First-principles data

PBEsol run on hexagonal HfB2 finished: D(E) averaged from about 0.4 eV below to about 0.4 eV above E_F = 0.097 states/eV per atom, direction-averaged Drude plasma frequency = 4.745 eV, ω_p (basal plane) = 4.825 eV, c-axis unscreened plasma energy = 4.582 eV, directionally averaged resistivity–mean free path product = 21.49 10⁻¹⁶ Ω m², ρλ perpendicular to the c-axis = 20.80 10⁻¹⁶ Ω m²
r2SCAN run on Nb3Ta2HfN6 (No. 187) finished: D(E) averaged from about 0.4 eV below to about 0.4 eV above E_F = 0.213 states/eV per atom
PBEsol run on Bi2Pd8PtNi (No. 12) finished: D(E) averaged from about 0.4 eV below to about 0.4 eV above E_F = 0.887 states/eV per atom
MS-PBEl run on Nb3MoS5Se3 (P3m1) finished: D(E) averaged from about 0.4 eV below to about 0.4 eV above E_F = 0.535 states/eV per atom
PBEsol run on Co2SrGe2 (No. 69) finished: D(E) averaged from about 0.4 eV below to about 0.4 eV above E_F = 0.588 states/eV per atom, highest zone-center phonon frequency of the computed cell = 299.2 1/cm
vdW-DF-cx run on InAl5P3Bi3 (P3m1), on the lattice of InAl5P3Sb3 finished: D(E) averaged from about 0.4 eV below to about 0.4 eV above E_F = 0.159 states/eV per atom
r²SCAN+SOC run on ZnAg2Au (No. 12) finished: D(E) averaged from about 0.4 eV below to about 0.4 eV above E_F = 0.278 states/eV per atom
HSE06 run on Nb6C2O3N (No. 8) finished: D(E) averaged from about 0.4 eV below to about 0.4 eV above E_F = 0.271 states/eV per atom, mixing energy relative to Nb3CN2 and Nb3CO2 in the Amm2 structure = -28.35 meV/atom